crystal; symmetry; theory; remark; mixing enthalpy with respect to R-3m AgScSe2 and R-3m AgInSe2 [meV atom⁻¹]
Ag3Sc2InSe6; C2/m; rVV10; doubtful: it includes the strain energy of another functional's geometry; 16.92